First-principles data

Compound	System	Theory	Remark	EB(Zr 3d5/2) − EB(substrate Zr 3d5/2) [eV]
hydroxylated monoclinic ZrO2(-111), with 4.5 bridging OH per nm²	surface Zr atom (bonded to 6 O; 1.8 Å below the adsorbate-free surface's top heavy atom) beside intact adsorbed Ta(NMe2)5, coverage 0.75 per nm²	PBEsol ΔSCF on r2SCAN+rVV10 geometries	its lab check passed, but had no case like this; at best metastable, as a reacted form is lower; a bond of the surface opens; less sure, as electrons probably drifted into a level that the hole pulls down; less sure for a transition metal in a compound	0.02